Simulation summary

r2SCAN meta-GGA gives Pd2La2O5 (P42/m) (under +1.5% shear between [001] and [110]) an ε_s of 17.6.